With PBE, we obtain for monoclinic Cs1 S4 Sb1 Si1 (P21) a density of 3.21 g/cc, a decomposition energy (negative if stable) of -36 meV per atom and an atomisation energy per atom of 3.66 eV atom⁻¹.
Calculations on tetragonal F9 Fr9 Mn2 O2 (I4/mmm) with r2SCAN+U yield a density of 6.90 g/cc and a decomposition energy (negative if stable) of 39 meV per atom.
With r2SCAN+U, we obtain for Ba2LaUO6 (Fm-3m) a density of 6.83 g/cc and a decomposition energy (negative if stable) of 67 meV per atom.
With r2SCAN+rVV10, we obtain for tetragonal Ca4 O1 P1 Sb1 (I4mm) a density of 3.31 g/cc, a decomposition energy (negative if stable) of 7 meV per atom and an atomisation energy per atom of 4.48 eV atom⁻¹.
With r2SCAN, we obtain for tetragonal La1 Os4 Si4 Y1 (P4/nmm) a density of 10.55 g/cc, a decomposition energy (negative if stable) of 3 meV per atom, an atomisation energy per atom of 6.69 eV atom⁻¹ and a DOS at the Fermi level of 0.50 per eV per atom.
Calculations on cubic Co1 Fe2 Mn1 (F-43m) with r2SCAN yield a density of 7.81 g/cc, an atomisation energy per atom of 4.32 eV atom⁻¹ and a DOS at the Fermi level of 0.94 per eV per atom.
Calculations on cubic Co4 Mg1 Pr1 (F-43m) with r2SCAN yield a density of 7.34 g/cc and a decomposition energy (negative if stable) of 119 meV per atom.
Calculations on rhombohedral europium orthoniobate (R-3m) with r2SCAN yield a density of 7.36 g/cc, a decomposition energy (negative if stable) of 148 meV per atom and an atomisation energy per atom of 6.34 eV atom⁻¹.
With r2SCAN, we obtain for Pt3SbSe5 (R3) a density of 9.43 g/cc, a decomposition energy (negative if stable) of 52 meV per atom, an atomisation energy per atom of 4.00 eV atom⁻¹ and a DOS at the Fermi level of 0.28 per eV per atom.
Calculations on Ni8Te3 (P-3m1) with r2SCAN+rVV10 yield a density of 8.57 g/cc, an atomisation energy per atom of 4.26 eV atom⁻¹ and a DOS at the Fermi level of 0.691 per eV per atom.
With r2SCAN, we obtain for KNbSn3 (Pm-3m) a density of 5.09 g/cc, an atomisation energy per atom of 3.44 eV atom⁻¹ and a DOS at the Fermi level of 0.459 per eV per atom.
Calculations on tetragonal Ir1 Li1 O6 Sr2 (I4/m) with r2SCAN yield a density of 6.47 g/cc, an atomisation energy per atom of 4.95 eV atom⁻¹ and a DOS at the Fermi level of 0.39 per eV per atom.
Calculations on cubic Al16 Mg12 Zr1 (I-43m) with PBEsol yield a density of 2.44 g/cc and a DOS at the Fermi level of 0.47 per eV per atom.
With r2SCAN+rVV10, we obtain for orthorhombic Mn2 O1 P1 Y1 (Cmcm) a density of 5.40 g/cc, an atomisation energy per atom of 5.26 eV atom⁻¹ and a DOS at the Fermi level of 0.258 per eV per atom.
Calculations on BiHfTaS6 (R3) with r2SCAN yield a density of 5.76 g/cc, a decomposition energy (negative if stable) of 18 meV per atom and an atomisation energy per atom of 4.93 eV atom⁻¹.
With r2SCAN, we obtain for rhombohedral Cr2 Li1 O6 V1 (R3) a density of 4.50 g/cc, a decomposition energy (negative if stable) of 54 meV per atom and an atomisation energy per atom of 5.47 eV atom⁻¹.
With r2SCAN, we obtain for hexagonal Fe1 Ir3 Lu2 (P63/mmc) a density of 16.06 g/cc, a decomposition energy (negative if stable) of 20 meV per atom, an atomisation energy per atom of 6.58 eV atom⁻¹ and a DOS at the Fermi level of 0.60 per eV per atom.
With r2SCAN+rVV10, we obtain for hexagonal C15 O3 Rb2 (P-6) a density of 2.84 g/cc, a decomposition energy (negative if stable) of 58 meV per atom, an atomisation energy per atom of 6.81 eV atom⁻¹ and a DOS at the Fermi level of 0.10 per eV per atom.
With r2SCAN, we obtain for orthorhombic Ag1 B1 S4 Ti1 (Cmcm) a density of 4.04 g/cc, an atomisation energy per atom of 4.31 eV atom⁻¹ and a DOS at the Fermi level of 0.145 per eV per atom.
With r2SCAN, we obtain for cubic Be3 Co4 P1 (Im-3m) a density of 6.98 g/cc, a decomposition energy (negative if stable) of -20 meV per atom, an atomisation energy per atom of 4.59 eV atom⁻¹ and a DOS at the Fermi level of 0.19 per eV per atom.
Calculations on tetragonal Mg1 Ni1 Sb1 (P4/nmm) with PBEsol yield a density of 6.29 g/cc and a DOS at the Fermi level of 0.44 per eV per atom.
With r2SCAN, we obtain for tetragonal Au2 Ba1 O2 (I41/amd) a density of 9.76 g/cc, a decomposition energy (negative if stable) of 73 meV per atom and an atomisation energy per atom of 4.16 eV atom⁻¹.
With r2SCAN, we obtain for CaNi2Zn3 (P6/mmm) a density of 6.36 g/cc, an atomisation energy per atom of 2.94 eV atom⁻¹ and a DOS at the Fermi level of 0.50 per eV per atom.
Calculations on alpha-quartz germanium dioxide with r2SCAN yield a density of 4.26 g/cc and an atomisation energy per atom of 4.95 eV atom⁻¹. Experiment gives it a density of 4.25 g/cm³ (hexagonal, 298 K) and a cohesive energy of 4.9094 eV per atom (hexagonal, 0 K).
Calculations on triclinic Ag2 S5 Te2 (P1) (no spin) with PBE yield a density of 4.03 g/cc and an atomisation energy per atom of 2.76 eV atom⁻¹.
Calculations on tetragonal europium arsenate (I41/a) with r2SCAN yield a density of 6.60 g/cc, a decomposition energy (negative if stable) of -210 meV per atom and an atomisation energy per atom of 5.04 eV atom⁻¹.
With r2SCAN, we obtain for tetragonal Fe2 Si2 Sr1 (I4/mmm) (no spin) a density of 5.00 g/cc, an atomisation energy per atom of 4.27 eV atom⁻¹ and a DOS at the Fermi level of 0.65 per eV per atom.
With r2SCAN+rVV10, we obtain for rhombohedral thallium(I) oxide (R-3m) a density of 10.36 g/cc, a decomposition energy (negative if stable) of -82 meV per atom and an atomisation energy per atom of 3.20 eV atom⁻¹. Measurements on it find a density of 10.36 g/cm³ (rhombohedral) and a cohesive energy of 2.69 eV per atom (heats of formation).
With r2SCAN, we obtain for tetragonal B4 Co4 Gd1 (P42/n) a density of 7.99 g/cc, an atomisation energy per atom of 5.72 eV atom⁻¹ and a DOS at the Fermi level of 0.365 per eV per atom.
With r2SCAN, we obtain for monoclinic europium orthotantalate (C2/c) a density of 8.64 g/cc, a decomposition energy (negative if stable) of -42 meV per atom and an atomisation energy per atom of 6.84 eV atom⁻¹.
With r2SCAN+U, we obtain for tetragonal Bi1 F5 Mn1 Ra3 (P4/nmm) a density of 7.14 g/cc and a decomposition energy (negative if stable) of -34 meV per atom.
With r2SCAN+U, we obtain for CsCrF3 (C2/c) a density of 4.11 g/cc and a decomposition energy (negative if stable) of 92 meV per atom.